Simulation summary

DFT (r2SCAN) gives Ta substituting for Si at the Σ5 (310)[001] symmetric tilt grain boundary in fluorite CoSi2 (1.12 solute atoms per nm²) (remark: not checked against measurements; a lower structure may exist) a segregation energy from the same sort of site in bulk CoSi2 (negative if bound) (most stable site) of -1.31 eV.